Q: What does r2SCAN give for an O atom (bonded to 1 Ga and 2 Zn; 2.52 Å from the defect) at interstitial H (charge -1; as a hydroxyl; nearest metals Zn at 2.3 Å, Zn at 2.4 Å, Ga at 2.5 Å, Ga at 2.6 Å and Zn at 2.7 Å) in amorphous In-Ga-Zn oxide (In:Ga:Zn = 2:3:1) (remark: such values missed their lab check; a learned potential made the glass; metals trap two of the electrons, and in HSE06 such forms are almost never as stable as charge +1)?
A: The ¹⁷O quadrupolar coupling constant C_Q is 5.42 MHz and the electric-field-gradient (EFG) asymmetry η is 0.70.

Task: estimate the HSE06 on r2SCAN geometries result for an O atom (of a hydroxyl; neighbours Zn at 1.94 Å (which has 4 O), In at 2.02 Å (4 O); H at 1.025 Å; 1.02 Å from the defect) at an O vacancy holding two H (charge +2; as one H on metal and a hydroxyl; the missing O was bonded to 2 In and 2 Zn; nearest metals Zn at 1.9 Å, Zn at 1.9 Å, In at 2.6 Å, In at 2.9 Å and Zn at 3.3 Å) in amorphous ternary oxide containing indium and zinc in a mole ratio of 1 to 5 (remark: such values missed their lab check; a learned potential made the glass).
Answer: ¹⁷O quadrupolar coupling constant C_Q 7.27 MHz and electric-field-gradient (EFG) asymmetry η 0.29